crystal, symmetry, experimental value, theory, result
θ-TaN, P-6m2, "TaN (ε, hexagonal B35): band gap = 0 eV (a metal, no gap)", "PBEsol+DMFT at 600 K, paramagnetic", DMFT instantaneous local magnetic moment 1.535 μ_B; local magnetic moment at long times in dynamical mean-field theory 0.04 μ_B; DMFT gap in the paramagnetic phase 0.0 eV
CaRuO3, Pnma, "band gap = 0 eV (a metal, no gap)", "r2SCAN+DMFT at 600 K, paramagnetic", DMFT instantaneous local magnetic moment 1.86 μ_B; local magnetic moment at long times in dynamical mean-field theory 1.24 μ_B; DMFT gap in the paramagnetic phase 0.0 eV
filled skutterudite CeFe4P12, Im-3, -, r2SCAN+DMFT at 600 K with a fixed double counting and no 4f levels on tetravalent Ce, DMFT instantaneous local magnetic moment 1.526 μ_B
CaMn3V4O12, Im-3, -, "PBEsol+DMFT at 600 K, paramagnetic", DMFT instantaneous local magnetic moment 4.026 μ_B; local magnetic moment at long times in dynamical mean-field theory 3.96 μ_B; DMFT gap in the paramagnetic phase 0.0 eV